Calculated properties

Within r2SCAN+rVV10, the (100) surface plane of AuAsTe (C2/m, #12) is found to have a work function φ of 4.36 eV.